First-principles data

transition-state theory on ωB97M(2)//PBE0-D3(BJ) run on gas-phase reaction Ti(MeCp)Et3 → Ti(MeCp)HEt2 + C2H4 (remark: not checked against measurements) finished: base-10 logarithm of the high-pressure limiting rate constant (in s⁻¹) at 200 °C = -1.9, base-10 logarithm of the high-pressure limiting rate constant (in s⁻¹) at 300 °C = 0.7, base-10 logarithm of the high-pressure limiting rate constant (in s⁻¹) at 400 °C = 2.5
transition-state theory on PBE0-D3(BJ) run on the gas-phase reaction Mo(NEt2)5 → MoH(NEt2)4 + EtN=CHMe (remark: not checked against measurements) finished: base-10 logarithm of the high-pressure limiting rate constant (in s⁻¹) at 200 °C = -5.4, base-10 logarithm of the high-pressure limiting rate constant (in s⁻¹) at 300 °C = -2.1, base-10 logarithm of the high-pressure limiting rate constant (in s⁻¹) at 400 °C = 0.2
transition-state theory on r2SCAN-D4//PBE0-D3(BJ) run on gas-phase reaction GaH2(hmds) → GaH + SiMe3(NHSiMe3), hmds: bis(trimethylsilyl)amido (remark: not checked against measurements) finished: base-10 logarithm of the high-pressure limiting rate constant (in s⁻¹) at 200 °C = -11.1, base-10 logarithm of the high-pressure limiting rate constant (in s⁻¹) at 300 °C = -6.9, base-10 logarithm of the high-pressure limiting rate constant (in s⁻¹) at 400 °C = -3.9
transition-state theory on PBE0-D3(BJ) run on gas-phase reaction SiH2Me2 → SiMe2 + H2 (remark: not checked against measurements) finished: base-10 logarithm of the high-pressure limiting rate constant (in s⁻¹) at 200 °C = -15.7, base-10 logarithm of the high-pressure limiting rate constant (in s⁻¹) at 300 °C = -10.6, base-10 logarithm of the high-pressure limiting rate constant (in s⁻¹) at 400 °C = -7.0
transition-state theory on ωB97M-V//PBE0-D3(BJ) run on gas-phase reaction Sn(NEtMe)4 → SnH(NEtMe)3 + MeN=CHMe (remark: not checked against measurements) finished: base-10 logarithm of the high-pressure limiting rate constant (in s⁻¹) at 200 °C = -11.5, base-10 logarithm of the high-pressure limiting rate constant (in s⁻¹) at 300 °C = -7.2, base-10 logarithm of the high-pressure limiting rate constant (in s⁻¹) at 400 °C = -4.1
transition-state theory on PBE0-D3(BJ) run on gas-phase reaction Se(OEt)2 → SeH(OEt) + MeCHO (remark: not checked against measurements) finished: base-10 logarithm of the high-pressure limiting rate constant (in s⁻¹) at 200 °C = -6.1, base-10 logarithm of the high-pressure limiting rate constant (in s⁻¹) at 300 °C = -2.7, base-10 logarithm of the high-pressure limiting rate constant (in s⁻¹) at 400 °C = -0.3
transition-state theory on ωB97M-V//PBE0-D3(BJ) run on the gas-phase reaction Ta(vinyl)F4 → TaHF4 + C2H2 (remark: not checked against measurements) finished: base-10 logarithm of the high-pressure limiting rate constant (in s⁻¹) at 200 °C = -8.9, base-10 logarithm of the high-pressure limiting rate constant (in s⁻¹) at 300 °C = -5.0, base-10 logarithm of the high-pressure limiting rate constant (in s⁻¹) at 400 °C = -2.3
transition-state theory on ωB97M(2)//PBE0-D3(BJ) run on gas-phase reaction InEt → InH + C2H4 (remark: not checked against measurements) finished: base-10 logarithm of the high-pressure limiting rate constant (in s⁻¹) at 200 °C = 0.8, base-10 logarithm of the high-pressure limiting rate constant (in s⁻¹) at 300 °C = 2.9, base-10 logarithm of the high-pressure limiting rate constant (in s⁻¹) at 400 °C = 4.4